Simulation summary

* GaAs(110) surface carrying 13.3 adsorbed chlorine atoms per nm², with no adsorbates beforehand, reaction HCl(g) → Cl(surface) + 1/2 H2(g), simulation cell with a 1.35 nm² cross-section parallel to the surface: r²SCAN+rVV10 (remark: this method missed its lab check on metals; a rebuilt layer, which a real surface needn't reach) mean reaction energy (from zero up to this coverage) -0.70 eV
* the gas-phase oxidative addition Pt(CH3)2(CO) + Cl2 → Pt(CH3)2Cl2(CO): ωB97X-D3(BJ) reaction entropy at 298 K and 1 bar -153.0 J/(mol K), zero-point contribution to the reaction enthalpy 7.9 kJ/mol
* hydrolysis of the Si–C bond in Si(OH)3-CH2SiH3 (a cluster model of SiC or SiCO) by water in aqueous solution, associative pathway in pure water, 6 extra explicit H2O: r²SCAN-D4/SMD//B3LYP-D4 (remark: this method missed its lab check) Gibbs energy barrier at 25 °C (largest rise from the reactants or any minimum reached first) 158.5 kJ/mol, log10 of the Eyring rate per bond in s⁻¹ (25 °C, in pure water) -15.0
* 1T-HfS2-monolayer-supported Mn6 cluster, most favorable adsorption geometry found, cluster unreacted with the surface: HSE06+D3(BJ)//r²SCAN+rVV10 (remark: the same calculation in r2SCAN+rVV10 missed its lab check) binding energy per atom against free atoms (positive if bound) 1.90 eV, energy to split into adsorbed clusters of 4 and 2 atoms 0.28 eV
* oxygen vacancy with an added hydrogen atom near the interface of Al2O3 deposited on GaN(0001), Al2O3/GaN interface #1 (Ga-polar, (0001)), 4.8 Å on the amorphous Al2O3 side: HSE06 (remark: one site in one model; shallow levels aren't counted; the passivant doesn't stay bonded at the defect; includes a wider rearrangement of the stack) stable charge with the Fermi level at the VBM of GaN 3 e, stable charge with the Fermi level at the CBM of GaN 1 e
* zinc-blende ZnS(110) surface with one H2S for every top-layer Zn, a third of them dissociated into SH and H, Cl atom (in Cl5Si2; bonded to Si; accepting an H bond from S; one of 5 alike) of the adsorbed product of the step S-H* + Si2Cl6 → S-Si(SiCl3)Cl2* + HCl (SiCl3 = trichlorosilyl), θ = 0.82 nm⁻²: HSE06 ΔSCF on r²SCAN+rVV10 geometries (remark: its lab check passed, but had no case like this; the surface is metastable, as it has a lower form; the product may have lower forms) core-level Cl 2p3/2 binding energy (from the vacuum level of the adsorbate-free surface, calibrated to one measured line) 204.79 eV
* the aqueous cleavage of the Si-N bond of Si(NH2)3-N(SiH3)2 (a cluster model of silicon nitride) by HF with H3PO4, 3 further explicit waters, etchant at 1 mol/L, its parts already together, associative path: r²SCAN-D4/SMD//B3LYP-D4 (remark: this method missed its lab check; in ωB97M-V/SMD it lies below a neighboring minimum, so is no barrier from that side) Gibbs energy of the sixth transition state relative to the separated reactants (H transfer, 25 °C) -78.3 kJ/mol
* wurtzite aluminum nitride, germanium-oxygen pair (Ge_{Al}–O_{N}), charge +1, spin 1/2, about Cs symmetry, nucleus: Al with 4 N at 1.87 to 1.90 Å, 3.09 Å from the atom with the most spin, mean of 2 alike: HSE06 (remark: this charge is never the stable one; the isotropic part lacks core polarization) principal ²⁷Al hyperfine value (smallest in size) 19.4 MHz, principal ²⁷Al hyperfine value (middle in size) 19.6 MHz, principal ²⁷Al hyperfine value (largest in size) 24.2 MHz
* amorphous indium-gallium oxide (2:1 In:Ga), O atom (bonded to 2 In and 1 Ga; to 3 In and 1 Ga without the defect; 2.15 Å from the defect) at an O vacancy (charge +2; the missing O was bonded to 2 In and 1 Ga; nearest metals Ga at 2.1 Å, In at 2.3 Å, In at 2.4 Å, In at 3.4 Å and In at 3.6 Å): HSE06 on r²SCAN geometries (remark: such values missed their lab check; a learned potential made the glass) quadrupole coupling C_Q of ¹⁷O 5.50 MHz
* reaction Ir(CH2CHCHCH2)Cp(g) + 1/2 CH3CH2OH(g) → Ir(s) + CpH(g) + CH2CHCHCH2(g) + 1/2 CH3CHO(g): optB88-vdW//rev-vdW-DF2 (remark: this method missed its lab check, putting depositions too far uphill) electronic reaction energy -0.30 eV, reaction free energy with each gas at 1 bar (200 °C) -1.31 eV, reaction free energy with each gas at 1 bar (300 °C) -1.50 eV, reaction free energy with each gas at 1 bar (400 °C) -1.69 eV
* cleavage of AlBr2* into AlBr* + Br* on a D0₂₃ ZrAl3(110) slab terminated by Al: harmonic transition-state theory on rev-vdW-DF2 (remark: this method missed its lab check on barriers) log10 of the forward rate constant in s⁻¹ (200 °C) 10.1, log10 of the forward rate constant in s⁻¹ (300 °C) 10.5, log10 of the forward rate constant in s⁻¹ (400 °C) 10.8, log10 of the backward rate constant in s⁻¹ (300 °C, per site at unit coverages) 11.2
* Sb substituting for Ti in amorphous TiB2, arithmetic mean over sites: r²SCAN (remark: not checked against measurements; a learned potential made the glass; some hops differ from the host atom's; only 2 sites gave a value; sites were chosen for an easy hop of the host's atom) binding energy to a neighbouring Ti vacancy (positive if they attract) 0.83 eV, activation energy of the vacancy hop relative to Ti's own (barrier difference less binding) -1.03 eV
* amorphous gallium-zinc oxide (2:1 Ga:Zn), O atom (bonded to 1 Ga and 3 Zn at 1.85 to 2.13 Å), defect-free quenched configuration #6: r²SCAN with semicore states (remark: such values missed their lab check; a learned potential made the glass) quadrupole coupling C_Q of ¹⁷O 2.86 MHz
* Ta4N3 (I4/mmm), Zn migration by the interstitial mechanism, vacancy-ordered rock-salt structure: RPBE on r²SCAN geometries (remark: not checked against measurements; a lower path may be missing) migration barrier (within the (001) plane) 3.86 eV, upper bound on the migration barrier (in all three dimensions) 4.33 eV, solution energy at the highest saddle (against bulk Zn) 8.21 eV
* 4H-SiC(0001) with 1 ML of OH atop the surface Si atoms, band of the symmetric C-H stretch of CH3 bonded to N (6 modes per cell) at the reacting site after the step O-H* + Hf(NMe2)4 → O-Hf(NMe2)3* + HNMe2, cell covering 1.0 square nanometres: r²SCAN+rVV10 (remark: an idealized termination; the product may have lower forms) harmonic wavenumber of the band's lowest mode 2909 cm-1, harmonic wavenumber of the band's highest mode 2950 cm-1
* a-SiO2 slab with a trimethylsilyloxy surface density of 2.1/nm² and a surface OH density of 2.1/nm², etch step (*O)3Si(OH) + HF(g) + HF(g) → (*O)2SiF(OH) + *OH + HF(g) (HF breaking the Si-O back bond, with a second HF as the proton's relay), Si center with Si-O distances of 1.60, 1.61, 1.62 and 1.65 Å before reaction, 1.60 Å bond cleaved, 1.45 nm² simulation cell: transition-state theory on r²SCAN+rVV10 (remark: this method missed its lab check on barriers; a higher saddle may lie on the way; one patch of a glass that a learned potential made; one site of one small amorphous model; the products lie above the transition state) log10 of the rate constant of crossing the barrier in s⁻¹ (from the adsorbed state, 25 °C) -12.0, log10 of the rate constant of crossing the barrier in s⁻¹ (from the adsorbed state, 250 °C) -2.2, log10 of the rate constant of crossing the barrier in s⁻¹ (from the adsorbed state, 600 °C) 2.9